Calculated properties

compound, case, method, remark, Bader charge of Ru (ground state) [e], "Bader charge of Ru (with the core hole, counting its charge) [e]"
Ru(0001) slab with H adatoms in threefold fcc sites at full monolayer coverage, "surface Ru atom (bonded to 3 H and 9 Ru, and to O of the adsorbate; 0.1 Å above the adsorbate-free surface's top heavy atom; one of 2 alike) beside intact adsorbed RuO4, coverage 0.99 × 10¹⁴ cm⁻²", r²SCAN on r²SCAN+rVV10 geometries, "at best metastable, as a reacted form is lower", 0.35, 0.02